Relaxed structures from a DFT study of Ga on Sn's site in Zn2SnO4 (P4122)

They can include metastable forms and reference structures, such as a clean host or a free molecule. Learned potentials proposed many of the starting structures, and made any amorphous part.

A periodic cell (GaO160Sn39Zn80, atomic moments summing to 0.9 μB), relaxed in r2SCAN:
280
Lattice="6.133 12.266 -8.6148 6.133 12.266 8.6148 12.266 -6.133 -8.6148" pbc="T T T"
Zn 17.027 6.133 -15.072
O 18.338 7.696 -15.116
O 16.822 3.206 -13.01
O 16.831 6.07 -12.973
O 16.817 9.339 -13
Sn 15.33 4.697 -12.926
O 13.831 6.072 -12.871
Zn 18.401 10.89 -12.921
O 13.841 9.336 -12.837
O 19.974 9.332 -12.843
Zn 16.843 7.689 -11.846
O 15.191 4.553 -10.854
Zn 13.644 -0.011 -10.765
Sn 13.699 3.06 -10.77
O 12.326 4.563 -10.823
Zn 13.643 6.131 -10.769
Sn 13.693 9.199 -10.767
Sn 19.831 9.196 -10.774
O 12.318 10.7 -10.817
O 15.186 10.691 -10.849
O 18.457 10.698 -10.821
Zn 19.777 12.263 -10.77
O 12.326 1.56 -10.716
O 15.195 1.576 -10.686
O 12.323 7.696 -10.715
O 15.192 7.712 -10.685
O 18.457 7.697 -10.713
O 18.458 13.832 -10.714
O 21.328 13.843 -10.684
Zn 10.703 4.58 -9.698
Zn 16.839 4.576 -9.695
Zn 16.837 10.708 -9.697
Zn 10.705 10.757 -9.673
O 13.832 0.056 -8.665
O 13.846 2.922 -8.7
O 13.83 6.194 -8.668
O 7.711 9.072 -8.694
O 13.842 9.064 -8.697
O 13.789 12.341 -8.668
O 19.959 12.328 -8.667
O 19.971 15.189 -8.699
Zn 12.333 -4.728 -8.585
O 10.702 0.057 -8.563
Zn 12.27 1.373 -8.614
Sn 15.337 1.426 -8.616
O 10.698 6.198 -8.564
O 16.831 6.192 -8.561
Zn 12.264 7.514 -8.615
Zn 18.4 7.509 -8.613
Sn 9.2 7.573 -8.616
Sn 15.332 7.568 -8.616
O 16.817 12.325 -8.561
O 7.761 12.38 -8.639
O 10.635 12.381 -8.579
Zn 18.389 13.642 -8.617
Zn 12.195 13.669 -8.636
Sn 15.313 13.697 -8.609
Sn 21.465 13.7 -8.614
O 10.688 2.929 -8.534
O 10.687 9.075 -8.534
O 16.821 9.061 -8.531
O 16.805 15.192 -8.534
Zn 13.82 -1.585 -7.553
Zn 7.697 10.751 -7.551
Zn 7.686 4.572 -7.545
Zn 13.824 4.571 -7.544
Zn 13.806 10.716 -7.537
Zn 19.955 10.703 -7.541
Zn 19.955 16.837 -7.541
O 9.344 -4.555 -6.551
O 9.326 13.829 -6.603
Sn 10.835 -3.067 -6.452
Zn 10.89 -0.001 -6.461
O 9.341 1.576 -6.548
O 12.206 1.567 -6.514
O 15.476 1.577 -6.545
Sn 10.834 3.068 -6.464
Zn 10.89 6.135 -6.463
Zn 17.024 6.132 -6.46
O 6.072 7.696 -6.516
O 9.343 7.711 -6.547
O 12.207 7.704 -6.515
O 15.473 7.709 -6.546
O 18.342 7.7 -6.512
Sn 4.705 9.201 -6.465
Sn 10.833 9.205 -6.46
Sn 16.965 9.2 -6.461
Zn 10.809 12.283 -6.501
Zn 17.021 12.262 -6.457
O 12.191 13.823 -6.528
O 15.463 13.84 -6.542
O 18.335 13.831 -6.519
O 21.606 13.845 -6.546
Sn 10.792 15.309 -6.498
Sn 16.96 15.33 -6.465
Zn 17.021 18.396 -6.461
O 9.336 -1.583 -6.378
O 12.205 -1.567 -6.404
O 9.336 4.555 -6.381
O 12.207 4.568 -6.409
O 15.472 4.553 -6.377
O 6.08 10.701 -6.411
O 9.328 10.679 -6.376
O 12.182 10.725 -6.418
O 15.464 10.688 -6.381
O 18.341 10.697 -6.402
O 12.185 16.812 -6.419
O 15.463 16.817 -6.382
O 18.337 16.829 -6.411
O 21.607 16.823 -6.383
Zn 7.692 1.553 -5.393
Zn 13.829 1.552 -5.39
Zn 7.695 7.688 -5.391
Zn 13.828 7.688 -5.388
Zn 7.726 13.819 -5.415
Zn 13.798 13.818 -5.395
Zn 19.958 13.813 -5.388
Zn 19.962 19.954 -5.391
O 10.697 -0.061 -4.359
O 4.555 3.195 -4.383
O 10.688 3.206 -4.393
O 16.827 3.21 -4.386
O 4.566 6.071 -4.362
O 10.701 6.072 -4.361
O 16.834 6.075 -4.36
O 10.688 9.34 -4.391
O 16.818 9.334 -4.391
O 10.691 12.211 -4.371
O 16.841 12.197 -4.357
O 10.675 15.465 -4.41
O 16.819 15.471 -4.396
O 10.698 18.334 -4.361
O 16.829 18.337 -4.362
Zn 6.127 -1.372 -4.304
Sn 9.195 -1.434 -4.307
O 7.698 -0.06 -4.256
O 13.831 -0.059 -4.252
Sn 9.198 4.7 -4.31
Sn 15.335 4.7 -4.306
Zn 6.129 4.755 -4.306
Zn 12.267 4.755 -4.308
O 7.698 6.073 -4.255
O 13.833 6.073 -4.253
Sn 9.197 10.832 -4.307
Sn 15.332 10.832 -4.309
Zn 6.135 10.891 -4.309
Zn 12.259 10.904 -4.32
Zn 18.408 10.867 -4.292
O 7.7 12.208 -4.255
O 13.834 12.206 -4.253
O 19.965 12.201 -4.252
Sn 9.195 16.962 -4.313
Zn 12.256 17.002 -4.323
Sn 15.326 16.964 -4.31
Zn 18.397 17.021 -4.308
O 13.823 18.332 -4.259
O 7.712 3.202 -4.23
O 13.848 3.204 -4.224
O 7.71 9.334 -4.224
O 13.839 9.34 -4.228
O 19.987 9.328 -4.201
O 13.843 15.465 -4.226
O 19.977 15.467 -4.227
Zn 4.532 1.551 -3.189
Zn 10.707 1.559 -3.232
Zn 4.577 7.688 -3.235
Zn 10.714 7.694 -3.235
Zn 16.872 7.689 -3.221
Zn 10.709 13.83 -3.244
Zn 16.843 13.822 -3.237
Zn 10.71 19.954 -3.236
Zn 16.839 19.958 -3.233
Zn 7.503 -0.002 -2.156
Sn 7.562 3.062 -2.164
Sn 13.702 3.066 -2.156
O 9.058 4.55 -2.238
O 2.936 4.56 -2.23
O 6.192 4.563 -2.207
O 12.329 4.567 -2.206
O 15.2 4.556 -2.233
Zn 7.508 6.129 -2.154
Zn 13.649 6.134 -2.155
Sn 7.567 9.196 -2.156
Sn 13.702 9.198 -2.157
O 6.193 10.697 -2.207
O 9.059 10.686 -2.236
O 12.326 10.698 -2.211
O 15.198 10.684 -2.237
O 18.479 10.679 -2.196
Zn 7.511 12.266 -2.156
Zn 13.642 12.264 -2.155
Sn 13.696 15.33 -2.156
O 9.058 16.819 -2.24
O 12.321 16.828 -2.213
O 15.189 16.82 -2.24
Zn 13.637 18.397 -2.157
Sn 13.699 21.47 -2.154
O 6.19 1.56 -2.108
O 9.057 1.576 -2.066
O 6.193 7.697 -2.099
O 9.064 7.708 -2.072
O 12.33 7.697 -2.097
O 15.203 7.711 -2.074
O 18.471 7.692 -2.08
Sn 19.871 9.175 -2.112
O 9.062 13.843 -2.072
O 12.323 13.83 -2.102
O 15.195 13.842 -2.074
O 12.324 19.969 -2.098
O 15.19 19.975 -2.071
O 2.935 1.562 -2
Zn 4.575 4.543 -1.059
Zn 10.705 4.576 -1.084
Zn 16.857 4.585 -1.079
Zn 10.706 10.711 -1.082
Zn 16.855 10.706 -1.083
Zn 10.703 16.842 -1.082
O 1.604 2.894 -0.052
O 7.682 2.917 -0.085
O 7.702 6.19 -0.052
O 13.851 6.193 -0.053
O 7.714 9.055 -0.085
O 13.858 9.057 -0.086
O 7.7 12.324 -0.054
O 13.832 12.325 -0.055
O 7.711 15.191 -0.088
O 13.844 15.19 -0.087
O 13.831 18.463 -0.054
Ga 3.065 1.463 0.007
Zn 6.134 7.507 0
Zn 12.277 7.509 0.002
Sn 9.205 7.563 -0.003
Sn 15.354 7.566 -0.009
Zn 12.265 13.642 -0.001
Sn 9.2 13.698 0
Sn 15.335 13.697 -0.004
Zn 12.266 19.779 0.001
O 4.527 2.893 0.059
O 4.572 6.187 0.051
O 10.709 6.192 0.052
O 16.875 6.208 0.055
O 4.559 9.059 0.085
O 10.694 9.059 0.082
O 16.85 9.054 0.084
O 10.699 12.324 0.054
O 10.686 15.195 0.087
O 10.699 18.46 0.052
O 10.688 21.33 0.081
Zn 7.672 4.568 1.076
Zn 7.689 10.705 1.073
Zn 13.821 10.706 1.072
O 6.074 7.693 2.101
O 9.341 7.708 2.067
O 12.208 7.697 2.099
O 9.336 13.841 2.071
O 12.206 13.83 2.097
O 3.194 4.56 2.234
Zn 4.753 6.122 2.152
Sn 4.705 9.198 2.157
Sn 10.834 9.199 2.153
O 6.078 10.7 2.214
O 9.337 10.685 2.236
O 12.207 10.699 2.208
Zn 10.886 12.266 2.157
Sn 10.831 15.33 2.16
O 9.334 16.816 2.24
O 12.205 16.83 2.208
Zn 10.885 18.395 2.155
Zn 7.694 7.687 3.229
Zn 7.693 13.825 3.242
O 10.689 9.337 4.221
Sn 9.198 10.832 4.308
Zn 6.139 10.902 4.324
O 10.696 12.209 4.259
Sn 9.201 16.958 4.315
O 7.712 9.336 4.391
O 7.705 12.211 4.377
O 6.217 10.723 6.422
O 9.071 10.68 6.38
Zn 7.586 12.283 6.512

A periodic cell (GaO64Sn15Zn32, charge +1), relaxed in HSE06 with forces of up to 0.25 eV/Å left:
112
Lattice="6.133 6.133 -8.6148 6.133 -6.133 -8.6148 -6.133 6.133 -8.6148" pbc="T T T"
Zn 4.769 6.136 -23.715
O 4.553 3.207 -21.635
O 4.569 6.064 -21.617
Zn 6.141 4.757 -21.545
O 7.719 3.192 -21.434
Zn 4.574 7.673 -20.469
O 2.94 4.563 -19.488
Sn 7.578 3.066 -19.388
O 6.218 4.562 -19.446
O 6.181 1.578 -19.266
O 9.067 1.587 -19.282
O 2.926 7.706 -19.296
O 2.938 1.624 -19.207
Zn 4.595 4.592 -18.33
O 7.653 0.116 -17.262
O 1.556 2.923 -17.312
O 7.738 2.968 -17.318
O 1.564 6.188 -17.286
O 1.591 9.029 -17.333
O 10.742 0.117 -17.199
Sn 9.197 1.439 -17.231
Zn 6.204 1.596 -17.192
Ga 3.065 1.745 -17.231
O 4.574 2.923 -17.15
O 4.566 6.188 -17.175
Sn 3.065 7.539 -17.231
Zn 1.536 4.592 -16.131
Zn 1.607 10.549 -16.062
O 3.191 1.624 -15.255
O 5.996 1.53 -15.178
O -0.051 1.578 -15.197
O 9.33 1.586 -15.181
O 3.204 7.706 -15.165
O 5.988 -1.517 -15.083
Zn 4.588 0.024 -15.061
Sn -1.448 3.067 -15.073
Sn 4.662 3.075 -15.062
Zn -1.384 6.148 -15.071
Zn 4.751 6.13 -15.068
O -0.066 7.714 -15.126
Sn -1.439 9.202 -15.083
O -0.054 10.696 -15.057
O 9.34 -1.574 -15
O 6.05 4.547 -15.022
O -0.088 4.562 -15.016
O 3.19 4.562 -14.971
O 3.206 -1.632 -14.919
Zn 7.655 1.54 -14.026
Zn 1.576 1.556 -14.032
Zn 1.556 7.673 -13.993
O 4.579 -2.942 -12.987
O 4.545 -0.063 -12.968
O -1.589 3.191 -13.027
O 4.542 3.207 -13.003
O -1.589 6.062 -12.96
O 4.564 6.057 -12.953
Sn 3.078 -1.457 -12.884
Zn 6.127 -1.366 -12.947
Sn 9.203 -1.434 -12.939
O 1.586 -0.072 -12.887
O 7.699 -0.075 -12.894
O 7.684 3.191 -12.86
Sn 3.058 4.7 -12.905
Zn -0.012 4.757 -12.917
Zn 6.136 4.767 -12.899
O 7.719 -2.926 -12.845
O 1.576 3.207 -12.827
O 1.56 6.065 -12.844
Zn 4.563 1.559 -11.837
Zn -1.579 7.69 -11.815
O -3.209 4.501 -10.928
Sn 7.602 -3.057 -10.787
O 2.928 -1.583 -10.846
O 6.213 -1.586 -10.824
Zn 1.381 0.015 -10.775
Zn 7.512 -0.003 -10.779
Sn 1.438 3.069 -10.763
Sn 7.565 3.052 -10.789
O 0.052 4.562 -10.79
O 2.924 4.56 -10.845
O 6.275 4.615 -10.764
O 6.268 -4.602 -10.669
O 0.063 1.581 -10.721
O 2.921 1.59 -10.675
O 6.198 1.57 -10.726
Zn 1.361 6.136 -10.746
Zn -1.61 4.416 -9.785
Zn 4.584 -1.514 -9.699
Zn 4.603 4.595 -9.697
Zn 6.059 -4.537 -8.656
O 1.572 0.089 -8.668
O 1.578 2.948 -8.702
O 4.557 0.09 -8.564
Zn -0.002 1.383 -8.616
Zn 6.132 1.383 -8.617
Sn 3.064 1.462 -8.617
O -3.822 5.966 -8.618
O -2.313 5.966 -8.613
O 4.525 -3.165 -8.528
O -1.593 2.896 -8.514
O 4.552 2.947 -8.53
Zn 1.545 -1.514 -7.533
Zn 1.528 4.595 -7.535
O 3.21 1.59 -6.559
O -0.067 1.571 -6.506
O 3.202 -1.583 -6.386
Sn -1.435 3.052 -6.443
Zn 1.567 1.558 -5.396
Sn 3.052 -1.457 -4.349
O 1.585 -0.064 -4.265
Zn -1.525 1.54 -3.206
Zn 1.542 0.024 -2.172

A periodic cell (GaO64Sn15Zn32, net moment 1 μB), relaxed in HSE06 with forces of up to 0.12 eV/Å left:
112
Lattice="6.133 6.133 -8.6148 6.133 -6.133 -8.6148 -6.133 6.133 -8.6148" pbc="T T T"
Zn 4.75 6.132 -23.694
O 4.543 3.2 -21.632
O 4.561 6.055 -21.596
Zn 6.135 4.747 -21.536
O 7.722 3.196 -21.44
Zn 4.578 7.68 -20.467
O 2.938 4.561 -19.481
Sn 7.576 3.061 -19.386
O 6.211 4.556 -19.433
O 6.2 1.566 -19.321
O 9.066 1.578 -19.288
O 2.931 7.723 -19.292
O 2.939 1.599 -19.233
Zn 4.58 4.562 -18.299
O 7.671 0.09 -17.275
O 1.6 2.906 -17.31
O 7.713 2.924 -17.326
O 1.571 6.206 -17.281
O 1.592 9.068 -17.328
O 1.736 0.083 -17.243
O 4.396 0.084 -17.222
O 10.727 0.089 -17.19
Zn 0.045 1.439 -17.224
Zn 6.087 1.439 -17.242
Sn 9.199 1.43 -17.232
Ga 3.066 1.566 -17.233
O 4.532 2.907 -17.154
O 4.56 6.206 -17.184
Sn 3.066 7.571 -17.232
Zn 1.552 4.562 -16.165
Zn 7.672 4.581 -16.157
O 3.193 1.599 -15.232
O 6.031 1.556 -15.155
O 9.333 1.578 -15.178
O 3.201 7.722 -15.173
Zn 4.651 0.025 -15.093
O -0.068 1.567 -15.144
Sn -1.444 3.062 -15.078
Sn 4.657 3.059 -15.097
Zn -1.385 6.134 -15.076
Zn 4.748 6.131 -15.077
O -0.073 7.706 -15.129
Sn -1.442 9.196 -15.074
O 3.2 -1.599 -14.966
O 9.332 -1.587 -14.992
O 6.026 -1.546 -15.044
O 6.043 4.546 -15.034
O -0.08 4.556 -15.031
O 3.193 4.561 -14.984
O -0.069 10.69 -15.035
Zn 1.59 1.548 -14.038
Zn 7.661 1.545 -14.019
Zn 1.554 7.68 -13.998
O 4.554 -2.935 -13.011
O 4.555 -0.076 -12.971
O -1.59 3.196 -13.024
O 4.543 3.202 -13.024
O -1.58 6.055 -12.969
O 4.563 6.057 -12.967
Sn 3.071 -1.449 -12.906
Zn 6.131 -1.384 -12.927
Sn 9.197 -1.441 -12.926
O 1.579 -0.078 -12.881
O 7.702 -0.076 -12.883
Zn -0.003 4.747 -12.928
Sn 3.068 4.691 -12.924
Zn 6.134 4.749 -12.923
O 1.571 6.055 -12.87
O 7.722 -2.931 -12.826
O 1.589 3.2 -12.833
O 7.71 3.198 -12.84
Zn 4.576 1.556 -11.855
Zn -1.59 7.681 -11.812
O 2.934 -1.594 -10.853
O -3.201 4.535 -10.884
O 2.932 4.546 -10.858
Sn 7.609 -3.076 -10.753
O 6.222 -1.587 -10.815
Zn 1.384 0 -10.774
Zn 7.517 -0.002 -10.773
Sn 1.441 3.062 -10.775
Sn 7.572 3.064 -10.776
O 0.068 4.557 -10.815
O 6.238 4.587 -10.806
Zn 1.382 6.132 -10.771
O 6.234 -4.578 -10.696
O 0.072 1.573 -10.721
O 2.93 1.585 -10.676
O 6.204 1.575 -10.722
Zn 4.593 -1.552 -9.693
Zn -1.574 4.567 -9.713
Zn 4.598 4.582 -9.697
O 1.572 0.076 -8.667
O 1.585 2.933 -8.714
O 4.56 0.076 -8.568
Zn -0.002 1.385 -8.618
Sn 3.065 1.442 -8.618
Zn 6.134 1.385 -8.617
O 4.553 -3.21 -8.524
O -1.592 2.935 -8.522
O 4.547 2.933 -8.521
Zn -4.56 4.566 -7.521
Zn 1.533 4.583 -7.538
O 3.203 1.585 -6.559
O -0.072 1.575 -6.513
Sn -1.439 3.063 -6.459
O 3.198 -1.594 -6.382
Zn 1.556 1.556 -5.381
Sn 3.06 -1.449 -4.328
O 1.577 -0.076 -4.264
Zn -1.529 1.545 -3.217
Zn 1.48 0.025 -2.143

A periodic cell (GaO64Sn15Zn32, charge -1), relaxed in HSE06 with forces of up to 0.13 eV/Å left:
112
Lattice="6.133 6.133 -8.6148 6.133 -6.133 -8.6148 -6.133 6.133 -8.6148" pbc="T T T"
Zn 4.746 6.135 -23.697
O 4.548 3.199 -21.631
O 4.557 6.057 -21.591
Zn 6.135 4.753 -21.542
O 7.722 3.202 -21.447
Zn 4.576 7.686 -20.465
O 2.939 4.561 -19.477
O 6.218 1.573 -19.357
Sn 7.579 3.068 -19.385
O 6.212 4.562 -19.436
O 9.072 1.588 -19.294
O 2.928 7.715 -19.292
O 2.941 1.578 -19.245
Zn 4.577 4.539 -18.287
O 1.626 0.11 -17.27
O 7.698 0.084 -17.287
Zn 6.06 1.386 -17.263
O 1.604 2.908 -17.304
O 7.723 2.94 -17.331
O 1.572 6.208 -17.277
O 1.585 9.068 -17.325
O 4.506 0.111 -17.196
O 10.7 0.085 -17.178
Zn 0.072 1.387 -17.201
Ga 3.066 1.429 -17.233
Sn 9.198 1.448 -17.233
O 4.527 2.908 -17.16
O 4.56 6.207 -17.188
Zn 0.003 7.519 -17.231
Sn 3.067 7.577 -17.231
Zn 1.555 4.54 -16.178
Zn 7.669 4.574 -16.154
O 3.191 1.578 -15.22
O 9.327 1.588 -15.172
O 3.204 7.714 -15.171
Zn 4.683 0.013 -15.14
O -0.087 1.574 -15.107
O 6.046 1.569 -15.136
Sn 4.65 3.045 -15.124
Sn -1.447 3.069 -15.079
Zn -1.388 6.134 -15.074
Zn 4.746 6.122 -15.082
O -0.075 7.706 -15.126
Sn -1.44 9.203 -15.077
O 9.331 -1.586 -14.984
O 6.04 4.546 -15.037
O -0.08 4.562 -15.029
O 3.192 4.561 -14.99
O -0.072 10.695 -15.034
Zn 7.658 1.549 -14.017
Zn 1.59 1.552 -14.048
Zn 1.556 7.685 -14
O 4.55 -2.937 -13.017
O 4.56 -0.077 -12.979
O -1.59 3.202 -13.017
O 4.541 3.196 -13.035
O -1.579 6.062 -12.969
O 4.56 6.058 -12.973
Sn 3.07 -1.441 -12.926
Zn 6.134 -1.39 -12.922
Sn 9.196 -1.448 -12.919
O 1.578 -0.07 -12.881
O 7.706 -0.075 -12.877
Sn 3.071 4.685 -12.934
Zn 6.131 4.742 -12.929
Zn -0.004 4.752 -12.923
O 1.576 6.056 -12.874
O 7.725 -2.936 -12.814
O 1.584 3.2 -12.833
O 7.714 3.196 -12.834
Zn 4.579 1.555 -11.866
Zn -1.591 7.684 -11.802
O 2.937 -1.581 -10.866
O -3.197 4.532 -10.87
O 2.934 4.547 -10.868
O 6.225 -1.587 -10.814
Zn 1.387 0.002 -10.776
Zn 7.519 -0.011 -10.768
Sn 1.438 3.067 -10.771
Sn 7.572 3.066 -10.772
O 0.072 4.561 -10.817
O 6.217 4.566 -10.818
Zn 1.387 6.135 -10.768
O 6.218 -4.564 -10.715
Sn 7.614 -3.089 -10.726
O 0.073 1.572 -10.724
O 2.931 1.588 -10.678
O 6.205 1.57 -10.725
Zn 4.595 -1.559 -9.696
Zn -1.568 4.633 -9.67
Zn 4.59 4.595 -9.695
O 1.573 0.078 -8.666
O 1.584 2.938 -8.71
O 4.558 0.078 -8.569
Zn -0.004 1.386 -8.619
Sn 3.065 1.449 -8.618
O 4.542 -3.193 -8.519
O -1.585 2.935 -8.526
O 4.548 2.938 -8.525
Zn -4.565 4.633 -7.566
Zn 1.541 4.596 -7.54
O 3.202 1.588 -6.558
O -0.072 1.571 -6.511
Sn -1.441 3.065 -6.465
O 3.195 -1.582 -6.369
O -2.937 4.532 -6.366
O -0.086 4.566 -6.417
Zn 1.553 1.556 -5.369
Sn 3.061 -1.441 -4.309
O 1.572 -0.077 -4.257
Zn -1.526 1.55 -3.22
Zn 1.446 0.013 -2.096

A periodic cell (GaO64Sn15Zn32, net moment 1 μB), relaxed in HSE06 with forces of up to 0.10 eV/Å left:
112
Lattice="6.133 6.133 -8.6148 6.133 -6.133 -8.6148 -6.133 6.133 -8.6148" pbc="T T T"
Zn 4.745 6.131 -23.694
O 4.545 3.199 -21.632
O 4.559 6.054 -21.596
Zn 6.133 4.748 -21.544
O 7.719 3.193 -21.444
Zn 4.577 7.679 -20.472
O 2.936 4.56 -19.48
Sn 7.573 3.06 -19.391
O 6.208 4.55 -19.434
O 6.192 1.564 -19.303
O 9.062 1.578 -19.292
O 2.932 7.723 -19.293
O 2.943 1.604 -19.228
Zn 4.574 4.554 -18.301
O 1.722 0.112 -17.255
O 7.658 0.103 -17.273
O 1.598 2.925 -17.304
O 7.711 2.93 -17.325
O 1.568 6.209 -17.281
O 1.595 9.073 -17.329
O 4.444 0.051 -17.246
O 10.711 0.08 -17.188
Zn 0.068 1.385 -17.212
Sn 9.205 1.436 -17.235
Zn 6.128 1.502 -17.225
Ga 3.025 1.557 -17.23
O 4.533 2.882 -17.158
O 4.558 6.2 -17.185
Sn 3.064 7.568 -17.232
Zn 1.544 4.568 -16.167
Zn 7.674 4.588 -16.151
O 3.208 1.574 -15.239
O 6.038 1.56 -15.16
O 9.329 1.581 -15.179
O 3.205 7.724 -15.174
O -0.073 1.568 -15.135
Sn -1.442 3.061 -15.086
Sn 4.653 3.059 -15.102
Zn -1.388 6.138 -15.075
Zn 4.748 6.131 -15.079
O -0.075 7.707 -15.129
Sn -1.439 9.2 -15.077
O 3.211 -1.582 -14.978
O 9.33 -1.587 -14.991
O 6.032 -1.546 -15.04
Zn 4.679 0.031 -15.049
O 6.04 4.543 -15.037
O -0.084 4.56 -15.028
O 3.19 4.554 -14.986
O -0.068 10.694 -15.039
Zn 1.587 1.543 -14.043
Zn 7.668 1.546 -14.014
Zn 1.554 7.679 -14.006
O 4.549 -2.936 -13.014
O 4.558 -0.077 -12.961
O -1.591 3.198 -13.027
O 4.538 3.198 -13.029
O -1.581 6.057 -12.966
O 4.56 6.057 -12.972
Sn 3.069 -1.45 -12.915
Zn 6.135 -1.395 -12.918
Sn 9.197 -1.444 -12.925
O 1.579 -0.079 -12.883
O 7.702 -0.076 -12.881
Zn -0.002 4.745 -12.934
Sn 3.065 4.695 -12.925
Zn 6.135 4.753 -12.918
O 1.568 6.059 -12.868
O 7.72 -2.932 -12.82
O 1.593 3.196 -12.838
O 7.71 3.196 -12.841
Zn 4.578 1.559 -11.848
Zn -1.596 7.683 -11.81
O 2.929 -1.596 -10.858
O -3.192 4.527 -10.882
O 2.93 4.547 -10.86
O 6.218 -1.586 -10.815
Zn 1.381 -0.004 -10.774
Zn 7.517 -0.005 -10.771
Sn 1.446 3.056 -10.779
Sn 7.57 3.063 -10.777
O 0.077 4.552 -10.823
O 6.235 4.581 -10.809
Zn 1.38 6.132 -10.767
O 6.225 -4.574 -10.697
Sn 7.601 -3.078 -10.742
O 0.072 1.572 -10.725
O 2.931 1.582 -10.676
O 6.206 1.573 -10.722
Zn -1.56 4.506 -9.752
Zn 4.591 -1.554 -9.691
Zn 4.598 4.581 -9.699
O 1.571 0.076 -8.668
O 1.583 2.935 -8.715
O 4.557 0.077 -8.568
Zn -0.002 1.38 -8.62
Sn 3.064 1.444 -8.615
Zn 6.133 1.39 -8.617
O 4.541 -3.204 -8.526
O -1.586 2.928 -8.527
O 4.546 2.933 -8.524
Zn -4.561 4.612 -7.552
Zn 1.535 4.588 -7.539
O 3.202 1.588 -6.558
O -0.072 1.577 -6.513
Sn -1.437 3.069 -6.462
O 3.197 -1.591 -6.38
Zn 1.556 1.555 -5.375
Sn 3.057 -1.445 -4.325
O 1.577 -0.073 -4.255
Zn -1.524 1.545 -3.218
Zn 1.481 0.019 -2.107

A periodic cell (GaO64Sn15Zn32, charge +1), relaxed in DD-RSH-CAM with forces of up to 0.20 eV/Å left:
112
Lattice="6.133 6.133 -8.6148 6.133 -6.133 -8.6148 -6.133 6.133 -8.6148" pbc="T T T"
Zn 4.76 6.137 -23.717
O 4.547 3.209 -21.646
O 4.563 6.048 -21.616
Zn 6.141 4.747 -21.543
O 7.728 3.194 -21.426
Zn 4.582 7.668 -20.471
O 2.94 4.553 -19.506
Sn 7.589 3.073 -19.394
O 6.232 4.559 -19.44
O 6.204 1.59 -19.27
O 9.066 1.599 -19.27
O 2.928 7.715 -19.285
O 2.943 1.625 -19.199
Zn 4.595 4.592 -18.327
O 7.663 0.139 -17.26
O 1.569 2.914 -17.323
O 7.742 2.963 -17.335
O 1.574 6.204 -17.285
O 1.598 9.03 -17.343
O 10.734 0.138 -17.202
Sn 9.199 1.451 -17.23
Zn 6.206 1.616 -17.188
Ga 3.064 1.739 -17.231
O 4.555 6.203 -17.178
Sn 3.065 7.551 -17.231
O 4.56 2.914 -17.138
Zn 1.533 4.592 -16.136
Zn 1.609 10.551 -16.063
O 3.188 1.625 -15.263
O 5.983 1.542 -15.175
O -0.073 1.59 -15.191
O 9.329 1.599 -15.191
O 3.202 7.715 -15.177
O 5.978 -1.529 -15.079
Sn -1.459 3.072 -15.07
Sn 4.648 3.071 -15.068
Zn 4.738 6.127 -15.068
Zn -1.396 6.15 -15.071
O -0.083 7.724 -15.126
Sn -1.449 9.207 -15.079
O -0.068 10.688 -15.055
O 9.339 -1.579 -14.994
Zn 4.584 0.027 -15.05
O 6.032 4.538 -15.028
O -0.103 4.56 -15.021
O 3.189 4.554 -14.959
O 3.208 -1.635 -14.911
Zn 7.653 1.538 -14.018
Zn 1.567 1.554 -14.031
Zn 1.549 7.667 -13.991
O 4.57 -2.937 -13.005
O 4.54 -0.085 -12.966
O -1.599 3.194 -13.036
O 4.53 3.205 -13.02
O -1.596 6.042 -12.957
O 4.555 6.038 -12.951
Sn 3.075 -1.468 -12.883
Zn 6.131 -1.384 -12.942
Sn 9.209 -1.444 -12.945
O 1.593 -0.09 -12.89
O 7.709 -0.095 -12.896
Zn -0.01 4.746 -12.919
Sn 3.056 4.688 -12.906
Zn 6.132 4.749 -12.906
O 7.735 -2.927 -12.825
O 1.584 3.21 -12.816
O 7.692 3.196 -12.842
O 1.568 6.047 -12.846
Zn 4.568 1.554 -11.838
Zn -1.569 7.686 -11.815
O 2.932 -1.587 -10.856
O -3.211 4.499 -10.936
O 2.924 4.553 -10.856
Sn 7.614 -3.065 -10.777
O 6.232 -1.595 -10.82
Zn 1.392 0.016 -10.776
Zn 7.525 -0.005 -10.779
Sn 1.444 3.074 -10.768
Sn 7.574 3.05 -10.785
O 0.065 4.556 -10.792
O 6.286 4.604 -10.768
O 6.278 -4.593 -10.672
O 0.081 1.59 -10.72
O 2.92 1.601 -10.662
O 6.214 1.575 -10.727
Zn 1.37 6.137 -10.746
Zn -1.612 4.418 -9.783
Zn 4.59 -1.51 -9.694
Zn 4.608 4.599 -9.691
Zn 6.056 -4.517 -8.658
O 1.579 0.111 -8.666
O 1.586 2.943 -8.721
O 4.551 0.11 -8.566
Zn -0.005 1.394 -8.615
Zn 6.135 1.394 -8.617
Sn 3.066 1.472 -8.614
O -3.808 5.976 -8.617
O -2.327 5.977 -8.614
O 4.521 -3.169 -8.513
O -1.601 2.896 -8.504
O 4.545 2.944 -8.512
Zn 1.541 -1.51 -7.538
Zn 1.521 4.599 -7.543
O 3.209 1.6 -6.568
O -0.084 1.574 -6.504
O 3.199 -1.587 -6.375
Sn -1.443 3.05 -6.447
Zn 1.561 1.555 -5.392
Sn 3.054 -1.467 -4.348
O 1.59 -0.085 -4.266
Zn -1.524 1.539 -3.214
Zn 1.545 0.028 -2.182
